Computed values

MS0 run on Sr2AuAl(11-20) surface [#160], 9.0 Å slab (remark: doubtful: it includes the strain energy of another functional's geometry) finished: surface energy = 0.65 J/m2